fluorite CaF2, Ta atom occupying a Ca lattice site (Ta(Ca)); DD-RSH-CAM (remark: this charge state isn't settled); distance between Ta and its nearest neighbor F in the -1 charge state: 2.04 Å; off-center displacement of Ta (charge state -1): 0.65 Å; distance between Ta and its nearest neighbor F in the -2 charge state: 2.08 Å; off-center displacement of Ta (charge state -2): 0.91 Å; distance between Ta and its nearest neighbor F in the -3 charge state: 2.23 Å; off-center displacement of Ta (charge state -3): 0.32 Å
α-AlF3 (R-3c), Ta atom occupying an Al lattice site (Ta(Al)); HSE06; distance between Ta and its nearest neighbor F in the -1 charge state: 1.90 Å; off-center displacement of Ta (charge state -1): 0.59 Å; distance between Ta and its nearest neighbor F in the -2 charge state: 1.98 Å; off-center displacement of Ta (charge state -2): 0.60 Å